{"formula": "La2Pt5Zn3", "sg": "Ibam", "xc": "r2SCAN", "Zn 3d PDOS per atom integrated over occupied states": 10, "occupied Zn 3d band centre relative to E_F [eV]": -7.33}
{"formula": "Rb2Pa(PO4)2", "sg": "P-3", "xc": "r2SCAN", "P 3p PDOS per atom integrated over occupied states": 1.0, "VBM-referenced center of mass of the occupied P 3p partial DOS [eV]": -8.03, "O 2p PDOS per atom integrated over occupied states": 4.9, "VBM-referenced center of mass of the occupied O 2p partial DOS [eV]": -5.76}
{"formula": "BiNiPuO6", "sg": "P-31c", "xc": "r2SCAN+U", "Bi 6s PDOS per atom integrated over occupied states": 1.8, "VBM-referenced center of mass of the occupied Bi 6s partial DOS [eV]": -8.26, "Bi 6p PDOS per atom integrated over occupied states": 1.1, "VBM-referenced center of mass of the occupied Bi 6p partial DOS [eV]": -4.34, "Ni 3d PDOS per atom integrated over occupied states": 8.2, "VBM-referenced center of mass of the occupied Ni 3d partial DOS [eV]": -3.04}
{"formula": "YMgPd4Al2", "sg": "R-3m", "xc": "r2SCAN", "Y 4d PDOS per atom integrated over occupied states": 1.8, "occupied Y 4d band centre relative to E_F [eV]": -2.58, "Pd 4d PDOS per atom integrated over occupied states": 9.4, "occupied Pd 4d band centre relative to E_F [eV]": -3.59, "Al 3p PDOS per atom integrated over occupied states": 2.4, "occupied Al 3p band centre relative to E_F [eV]": -3.17}
{"formula": "Li5InSe4", "sg": "Pmmn", "xc": "r2SCAN", "In 5s PDOS per atom integrated over occupied states": 1.0, "VBM-referenced center of mass of the occupied In 5s partial DOS [eV]": -5.53, "In 5p PDOS per atom integrated over occupied states": 1.7, "Se 4p PDOS per atom integrated over occupied states": 5.1, "VBM-referenced center of mass of the occupied Se 4p partial DOS [eV]": -1.34}
{"formula": "C16H15N", "sg": "P21", "xc": "r2SCAN+rVV10", "C 2p PDOS per atom integrated over occupied states": 2.8, "VBM-referenced center of mass of the occupied C 2p partial DOS [eV]": -5.17, "H 1s PDOS per atom integrated over occupied states": 0.7, "VBM-referenced center of mass of the occupied H 1s partial DOS [eV]": -6.01, "N 2p PDOS per atom integrated over occupied states": 3.5, "VBM-referenced center of mass of the occupied N 2p partial DOS [eV]": -6.17}
{"formula": "CdMnO2Cl", "sg": "P21/m", "xc": "r2SCAN+U", "Cd 4d PDOS per atom integrated over occupied states": 9.9, "VBM-referenced center of mass of the occupied Cd 4d partial DOS [eV]": -6.84, "Mn 3d PDOS per atom integrated over occupied states": 4.9, "VBM-referenced center of mass of the occupied Mn 3d partial DOS [eV]": -3.23, "O 2p PDOS per atom integrated over occupied states": 5.2, "VBM-referenced center of mass of the occupied O 2p partial DOS [eV]": -2.64}
{"formula": "K3Ac3PuSe8", "sg": "R-3m", "xc": "r2SCAN+rVV10", "Pu 5f PDOS per atom integrated over occupied states": 5.0, "VBM-referenced center of mass of the occupied Pu 5f partial DOS [eV]": -1.15, "Se 4p PDOS per atom integrated over occupied states": 4.7, "VBM-referenced center of mass of the occupied Se 4p partial DOS [eV]": -1.26}